[r2SCAN+rVV10//rev-vdW-DF2] the reaction MoCl2* → MoCl* + Cl* on Mo(111) (remark: this method puts whole depositions too far uphill): ΔE_r (each adsorbed species calculated separately) = -0.07 eV
[TASK] O vacancy with 2 added H atoms near the amorphous Al2O3/amorphous InGaZn4O7 interface, z = 6.4 Å into amorphous InGaZn4O7, with z = 0 at interface 1 (remark: one site in one model; shallow levels aren't counted; the passivant doesn't stay bonded at the defect; a nearby site is lower; a lower state of another sort isn't counted; includes a wider rearrangement of the stack): stable charge state at the a-InGaZn4O7 VBM = 4 e, stable charge state at the CBM of amorphous InGaZn4O7 = 0.00 e
[HSE06 on r2SCAN geometries] amorphous oxide of Ga and Zn in the atomic ratio 1:1, O atom (bonded to 2 Ga and 2 Zn; 2.71 Å from the defect) at interstitial H (charge -1; as H on metal; nearest metals Zn at 1.6 Å, Ga at 2.2 Å, Ga at 2.4 Å, Ga at 2.9 Å and Ga at 3.0 Å) (remark: such values missed their lab check; a learned potential made the glass; usually not the lowest form at this charge): electric quadrupole coupling constant C_Q of the O-17 nucleus = 2.76 MHz
[r2SCAN + defect scattering theory] cubic Al1 Pt1 in P213, O substituting for Pt in an off-center position (remark: not checked against measurements; only the initial slope, as a whole at.% may add far less): residual resistivity increase per at.% of defects, dilute limit = 185 μΩ cm per at.%
[HSE06 ΔSCF on r2SCAN geometries] low-density amorphous structure of InGaZnO4 at 5.53 grams per cubic centimetre, O atom (neighbours Ga at 1.81 Å (which has 5 O), Zn at 1.92 Å (4 O), Zn at 1.93 Å (4 O); 3.36 Å from the defect) at an O vacancy (charge 0; the missing O was bonded to 2 In and 1 Ga; nearest metals Ga at 1.2 Å, In at 1.8 Å, In at 2.6 Å, Ga at 3.3 Å and Zn at 3.6 Å) (remark: not checked against measurements; a learned potential made the glass): oxygen 1s core-level binding energy minus its mean value in the film without defects = -1.20 eV
[r2SCAN-D4/SMD//B3LYP-D4 with no outer waters] formation of [Si(C2O4)(OH)4]²⁻ from [SiO2(OH)2]²⁻ and C2H2O4 in aqueous solution, ligand, in any protonation state: oxalate (remark: not checked against measurements, and ωB97M-V/SMD's mean absolute error on binding constants is 8.1 log units): common logarithm of the reaction equilibrium constant at 25 °C = 22.2
[r2SCAN with a full core hole] amorphous phase of In-Ga-Zn-O with 1:3:6 cation stoichiometry, O atom (of a hydroxyl; neighbours Zn at 2.03 Å (which has 4 O), Zn at 2.11 Å (5 O), In at 2.28 Å (5 O); H at 1.002 Å; 1.0 Å from the defect) at interstitial H (charge +1; as a hydroxyl; nearest metals Zn at 2.4 Å, Zn at 2.5 Å, Zn at 2.7 Å, Ga at 2.9 Å and In at 2.9 Å), 1 eV line broadening, absolute energy scale set by the measured peak of ZnO (remark: such values missed their lab check; a learned potential made the glass): O K-edge onset energy (σ = 0.25 Mb) = 533.60 eV, center of gravity of the O K-edge absorption from 528 to 548 eV = 539.15 eV, location of the 1st of 3 maxima in the O K-edge absorption cross-section = 536.6 eV, absorption peak position E_peak at the O K edge (peak 2 of 3) = 538.7 eV, O K-edge XAS peak energy E_peak (3rd of 3) = 543.2 eV
[ωB97M-V//ωB97X-D3(BJ)] gaseous BCl3(AsH3), name: (arsine)trichloroboron: weight of Cl-centered 3p orbitals in the vertical-ionization hole orbital = 63 %, weight of As-centered 4p orbitals in the vertical-ionization hole orbital = 24 %, weight of As-centered 4s orbitals in the vertical-ionization hole orbital = 6 %, weight of H-centered 1s orbitals in the vertical-ionization hole orbital = 5 %, RMS radius of the orbital vacated by vertical ionization = 2.2 Å
[r2SCAN+rVV10] MeNH2 adsorbed on α-quartz SiO2(0001) with 9.7 geminal silanols per nm², coverage 0.70 per nm², intact (remark: this method missed its lab check): E_ads (negative for stable adsorption) = -0.74 eV
[PBEsol ΔSCF on r2SCAN+rVV10 geometries] bare W(110), surface W atom (bonded to 10 W, and to Cl of the adsorbate; level with the adsorbate-free surface's top heavy atom; one of 7 alike) beside reacted WCl5 (split into Cl3W (on W) and 2 × Cl (on W)), coverage 0.88 per nm² (remark: its lab check passed, but had no case like this; other products may be lower): Fermi-referenced W 4f7/2 XPS binding energy calibrated to a single measured peak = 31.22 eV, ΔE_B(W 4f7/2) relative to the substrate line = -0.18 eV
[HSE06] 2H-AlN, osmium on the aluminum site, energetically preferred configuration in each charge state (remark: not checked against measurements): relaxation volume ΔV_rel of the 0 charge state = 4.4 Å3, biaxial strain coefficient of the formation energy, (001) plane, tensile strain positive, charge state q = 0 = -196 meV/%, lowest slope of formation energy vs. tensile strain among defect orientations, uniaxial stress along [100], charge 0 = -88 meV/%, strain sensitivity of the defect formation energy under [100] uniaxial tensile stress, signed maximum over orientations (q = 0) = -33 meV/%
[r2SCAN] amorphous phase of In-Ga-Zn-O with 3:1:2 cation stoichiometry, Ga atom (neighbours O at 1.83, 1.85 and 1.86 Å; nearest metal Ga at 3.10 Å; 1.73 Å from the defect) with the most spin in its sphere at an O vacancy (charge +1; the missing O was bonded to 2 In and 1 Ga; nearest metals Ga at 1.7 Å, In at 2.1 Å, In at 2.4 Å, Ga at 3.4 Å and Zn at 3.5 Å) (remark: not checked against measurements; a learned potential made the glass; this method's Ga and In couplings were 30 to 70% too small in two measured radicals; the isotropic part lacks core polarization; this form is never the stable one in HSE06): Ga-69 isotropic HFCC = 1740 MHz, smallest-magnitude principal component of the ⁶⁹Ga HFC tensor = 1678 MHz, intermediate-magnitude ⁶⁹Ga A-tensor principal component = 1680 MHz, gallium-69 principal hyperfine parameter A of largest magnitude = 1860 MHz
[r2SCAN] N vacancy in a TaN(001)/amorphous Al2O3/TaN(001) stack with 4.8 more O per nm², within the electrode, d = 4.4 Å from interface 1, site with 6 Ta bonds, 8.0×10¹³ cm^-2 (remark: one site in one model): shortest cross-vacancy Ta-Ta distance = 2.84 Å
[r2SCAN+rVV10] Ru(0001) (clean surface), tricarbonyl(trimethylenemethane)ruthenium adsorbed on a full inhibitor layer of C6H6 (bound by C6H6 → C6H6*; 2.5 per nm²), 1.57 nm² periodic slab model: shortest O–H distance between the molecule and an inhibitor (O in the molecule, H in the inhibitor) = 2.51 Å, height of the precursor Ru atom above the topmost heavy atom of the undisturbed layer = 3.6 Å, q_Bader of the adsorbed molecule = -0.03 e
[r2SCAN+rVV10 on rev-vdW-DF2 geometries] H-capped Si(111) (every first-layer Si bearing a single H), ordered monolayer of the alkene C14H28 (Si-H* + R-CH=CH2 → Si-CH2CH2R*, R = dodecyl) (remark: not checked against measurements; a small difference, which magnifies errors): reaction energy per additional molecule as coverage goes from 3.13 to 3.91 nm⁻² (negative if favourable) = -2.9 eV, reaction energy per additional molecule as coverage goes from 3.91 to 5.21 nm⁻² (negative if favourable) = -0.1 eV
[r2SCAN on r2SCAN+rVV10 geometries] organosilicate glass (SiCOH) with CH2 as a quarter of its bridges (modelled as Si32C16O48H32), reaction Si-C + NH3 → Si-NH2 + H-C of one molecule with one Si-C bond, at one 1.85 Å bond picked as typical, with the attacked Si bonded to 2 O and 2 C, and the leaving C to 2 H and 2 Si at angles of 110°, 110° and 111° to the bond (remark: not checked against measurements; the glass is a bond-switching model): relative energy ΔE of the reactant complex (free gas + empty glass = 0) = -0.31 eV